Calculations on BuSH adsorbed on bare Mo(110) (coverage 0.89 per nm², intact) with vdW-DF2 (remark: the same calculation in r2SCAN+rVV10 missed its lab check; at best metastable, as a reacted form is lower in r2SCAN+rVV10) yield an adsorbate binding energy E$_b$ (more negative = stronger binding) of -1.15 eV. Calculations on MoSi$_2$ (C11b), (103)[010] symmetric tilt GB, P on Mo site (one solute atom per 0.99 nm²) with GGA-PBEsol (remark: not checked against measurements) yield a Rice-Wang change in work of separation per solute atom, solute at its most stable site on either fracture surface (negative if embrittling) of -3.06 eV.